[PBEsol on r2SCAN+rVV10 geometries] Zr_Hf at the 180° domain wall on (010) in polar orthorhombic Hf₀.₅Zr₀.₅O₂ (space group Pca2_1), tetragonal pattern kept, polar layers in register, cations ordered in planes alternating along c, -1% biaxial strain across the polar axis, charge 0, defect at (0, 0, 0) of the non-polar parent cell, one defect per 53 Å² of wall (remark: not checked against measurements): binding energy between defect and domain wall, E_b > 0 for attraction = 0.024 eV, magnitude of ΔE between the domains on either side of the wall = 0.000 eV
[r²SCAN] Ru (Fm-3m), in shear on (001) along [100], other stresses relaxed (remark: past the first instability in r2SCAN): lowest vibrational frequency of a small supercell strained 7% in shear (rigid translations removed, imaginary shown as negative) = -2.03 THz, lowest vibrational frequency of a small supercell strained 14% in shear (rigid translations removed, imaginary shown as negative) = -4.44 THz, lowest vibrational frequency of a small supercell strained 21% in shear (rigid translations removed, imaginary shown as negative) = -5.48 THz
[HSE06//r2SCAN+rVV10] initially bare α-Al2O3(1-102), after replacing 0.8 O per nm² by 2 Cl each, reaction O(surface) + 2 HCl(g) → 2 Cl(surface) + H2O(g), 1.22 nm² cell (remark: not checked against measurements): ΔE_r averaged over coverage from 0 to this value = -0.90 eV
[RPBE//rev-vdW-DF2] reaction Pt(PF3)2* → Pt(PF3)* + PF3* on Si-terminated PtSi(011) (axes b < a < c) precovered with 10.1 Si per nm², lateral cell area: 1.58 nm² (remark: this method puts whole depositions too far uphill): reaction energy relative to isolated adsorbed species, without coadsorbate interactions = 0.34 eV
[r2SCAN with HSE06 band edges] 4H-silicon carbide (#186), Bi substitutional on C, Wyckoff site 2b, coordination number 4 with Si ligands, mean distance 1.88 Å, optimal growth conditions for this dopant, elemental-referenced chemical potentials 0 eV (Bi) and -0.59 eV (C) (remark: not converged with the cell's size; the defect may not keep this charge in a larger cell; an unsure finite-size correction; not checked against measurements): formation energy at the VBM for charge state +4 = 6.98 eV
[r2SCAN on r2SCAN+rVV10 geometries] clean (111) surface of aluminum, surface Al atom (bonded to 8 Al, and to F of the adsorbate; 0.3 Å above the adsorbate-free surface's top heavy atom; one of 2 alike) beside the adsorbed product of the step WF6 → WF5* + F*, adsorbate coverage of 0.91 per nm² (remark: the product may have lower forms): ground-state partial charge on Al from Bader analysis = 0.97 e, Bader charge on core-ionised Al, counting the hole's positive charge = -0.27 e, max–min spread in initial-state Al 2p3/2 chemical shifts among like atoms = 0.15 eV
[PBE0-D3(BJ) on r2SCAN+rVV10 geometries] borophosphosilicate glass with three B and two P to 14 Si (modelled as Si28B6P4O75), reaction Si-O + CH3OH → Si-OCH3 + H-O of one molecule with one Si-O bond, at one 1.66 Å bond picked for a low transition state, with the attacked Si bonded to 4 O, and the leaving O to 1 P and 1 Si at an angle of 123° to the bond (remark: not checked against measurements; the glass is a bond-switching model; other bonds change too; includes a lasting rearrangement of the glass): reactant complex energy with respect to the isolated molecule and the empty glass = -0.54 eV
[r²SCAN] amorphous In-Ga-Zn oxide (In:Ga:Zn = 1:2:1), O atom (bonded to 2 Ga and 2 Zn; 2.89 Å from the defect) at interstitial H (charge +1; as a hydroxyl; nearest metals Zn at 2.4 Å, Ga at 2.5 Å, In at 2.7 Å, Zn at 2.8 Å and Zn at 2.9 Å) (remark: such values missed their lab check; a learned potential made the glass): ¹⁷O NMR quadrupolar coupling parameter C_Q = 3.09 MHz, η_Q = 0.62
[r2SCAN on HSE06 geometries] baddeleyite-type hafnia, defect pair of a Ba substitutional on Hf and Cu at an interstitial site, charge +1, spin 1, about C1 symmetry, nucleus: O with 1 Cu at 1.93 Å and 3 Hf at 2.11 to 2.22 Å, 1.93 Å from the atom with the most spin: ¹⁷O quadrupolar coupling constant C_Q = -3.45 MHz, atomic spin population (Voronoi partitioning) = 0.105 electrons
[optB88-vdW//rev-vdW-DF2] Al(CH₃)₂ adsorbed on the CO-precovered Al-terminated RuAl(100) surface (11.2 CO/nm²), lateral cell area: 1.07 nm² (remark: the same calculation in rev-vdW-DF2 missed its lab check on clean surfaces; the layer rearranges into a higher form than its reference, and a lower one may exist; an adsorbed state may be short-lived; it binds differently on the clean surface): adsorption energy difference from the bare surface (positive if weaker) = 1.49 eV
[ωB97X-D3(BJ)] reaction SnCl₂(g) + SiH₂Cl₂(g) → Sn(SiHCl₂)Cl(g) + HCl(g): entropy of reaction at 298 K and 1 bar = -8.0 J/(mol K), ΣZPE(products) − ΣZPE(reactants) = -6.0 kJ/mol
[r2SCAN with half a core hole] amorphous Ga-Zn oxide (Ga:Zn = 1:5), O atom (neighbours Ga at 1.85 Å (which has 4 O), Zn at 1.94 Å (4 O), Zn at 1.99 Å (4 O); 2.36 Å from the defect) at an O vacancy (charge +2; the missing O was bonded to 1 Ga and 2 Zn; nearest metals Zn at 2.0 Å, Zn at 2.7 Å, Ga at 2.7 Å, Zn at 2.8 Å and Zn at 3.0 Å), 1 eV broadening, energy scale calibrated to ZnO's measured peak (remark: such values missed their lab check; a learned potential made the glass; includes a lasting rearrangement of the glass): X-ray absorption onset E_onset at the O K edge (0.25 Mb criterion) = 531.43 eV, spectral centroid E_c of the oxygen K-edge absorption in the range 528 to 548 eV = 538.98 eV, position of the 1st of 3 absorption peaks at the O K edge = 534.5 eV, position of the 2nd of 3 oxygen K-edge absorption peaks = 536.4 eV, energy of the 3rd of 3 peaks in the O K-edge XAS spectrum = 540.7 eV
[r2SCAN + transition-state theory with a kT/h prefactor] an In dangling bond (backed by two As and two O) near the interface of Al2O3 on In-terminated InAs(001), 1.0 Å into the InAs from interface 1, the upper cation-terminated (001) face of InAs against Al2O3, total charge +1, reaction: In-H + H in a bond of the channel → bare In + H2 (remark: one path at one site in one model; the bonds that change differ from those named; may include a change elsewhere in the stack; not checked against measurements): log10(k_f/s⁻¹) with zero-point energy correction at 125 °C = 6.7, log10(k_f/s⁻¹) with zero-point energy correction at 400 °C = 9.5, log10 k_r (s⁻¹, ZPE-corrected, T = 125 °C) = -5.7, log10 k_r (s⁻¹, ZPE-corrected, T = 400 °C) = 2.1
[r2SCAN on HSE06 geometries] diamond-cubic germanium, S-vacancy complex, at the measured lattice, charge +1, spin 1/2, about Cs symmetry, nucleus: Ge with 4 Ge at 2.44 to 2.47 Å, 4.19 Å from the atom with the most spin, mean of 2 alike (remark: probably depends on the cell's size; sensitive to the k-mesh): atomic spin population (Voronoi partitioning) = 0.037 electrons
[LDA] antipolar orthorhombic (Pbca) ZrO2 with Y on 6.25% of the cation sites and Mo on 3.12% of the cation sites, stress-free, one quasi-random Zr29Y2MoO64 cell (remark: not checked against measurements): shortest pseudocubic lattice parameter = 4.998 Å, b_pc (a_pc ≤ b_pc ≤ c_pc) = 5.041 Å, pseudocubic long-axis length = 5.216 Å
[ωB97M-V/SMD//B3LYP-D4] aqueous cleavage of the Si-Ge bond of SiH2-Ge on an edge of a ten-atom cage cut from silicon and capped with H, as on a (100) face, with Si elsewhere (a cluster model of SiGe) by F⁻, explicit solvation by 3 further H2O, 1 mol dm⁻³ etchant, by an associative mechanism (remark: this method missed its lab check; no saddle was found, so a constrained structure stands in for it): Gibbs energy of the Si–Ge cleavage transition state (TS2) at 25 °C measured from the reactants at infinite separation = 60.6 kJ/mol